Compound	Space group	System	Functional	Remark	Result	observed
8H-silicon carbide	-	point defect Cl_C (site 3 of 4), with 3.12% chlorine	GFN1-xTB (tight binding)	doubtful: the cell, or its vacuum, may be too small for this result	computed maximum gap around the Fermi energy 1.199 eV	undoped SiC (8H, P63mc): band gap 2.86 eV (indirect, exciton gap)
CHf4N (110)	I41md, tetragonal	5.3-Å-thick slab	vdW-DF2	-	DOS near E_F (about ±0.2 eV) 0.872 states/eV per atom	-
ZnPSeS2	C2/m	sheet, 2 layers	r2SCAN+D3(BJ)	-	cleavage energy 0.30 J m-2	-
GeHfSe (100)	P4/nmm, tetragonal	7.4-Å-thick slab	r²SCAN	-	mean nearest-neighbour (NN) spacing 2.651 Å; film thickness measured between the outermost atomic centers 6.052 Å; smallest interatomic separation 2.593 Å	-
CuMoZr2 (110)	P4/mmm, tetragonal	9.4-Å-thick slab	MACE-MPA-0 (machine-learned potential)	-	surface energy per unit area 1.79 J m-2	-
Ru4Sn4Sr3	I-42m, tetragonal	-	GGA-PBEsol	-	DOS near E_F (about ±0.4 eV) 0.695 states/eV per atom	-
Cu5Sb	C2/m	(010) surface, 5.6 Å film	r2SCAN+SOC	-	work function Φ 4.56 eV	-
Ge2Hf3	P4/mbm, tetragonal	point defect Fe_Ge, 1 in every 12 substituted	r²SCAN	-	substitution energy E_sub 2.50 eV	-
L12 FePt3	Pm-3m, cubic	point defect As_Pt, 1 in every 24 substituted	PET-OMat-S (machine-learned potential)	not the ground state	substitution energy E_sub 0.60 eV	-
Pt5WZn4 (110)	P4/mmm, tetragonal	3.9-Å-thick slab	r²SCAN	-	DOS near E_F (about ±0.2 eV) 0.608 states/eV per atom	-
RhSn2	I4/mcm	Cd substituting for Sn, 1 in 16	r2SCAN+rVV10	-	DOS near E_F (about ±0.4 eV) 0.378 states/eV per atom	-
Ga2SSe2	Imm2, orthorhombic	point defect Te_Se, 1 in every 18 substituted	HSE	doubtful: it includes the strain energy of another functional's geometry	substitution energy E_sub 0.62 eV	-